Ca7N10 in C2/m; DFT (r2SCAN); mean atomic volume 15.1 Å3/atom
TlNbF6 in #148; DFT (r2SCAN); ion-clamped dielectric constant (r²SCAN) 2.72